With harmonic transition-state theory on optB88-vdW//rev-vdW-DF2, we obtain for the reaction Mo((CH3)3CN)2* → Mo(CH3C(CH2)(CH3)N)((CH3)3CN)* + H* on Mo(321) (remark: the same calculation in rev-vdW-DF2 missed its lab check on barriers) a log₁₀ of the forward rate constant kf (s⁻¹) at 200 °C of 8.3, a log₁₀ of the forward rate constant kf (s⁻¹) at 300 °C of 9.1, a log₁₀ of the forward rate constant kf (s⁻¹) at 400 °C of 9.7 and a base-10 logarithm of the per-site reverse rate constant in s⁻¹ at 300 °C and unit coverages of -0.3.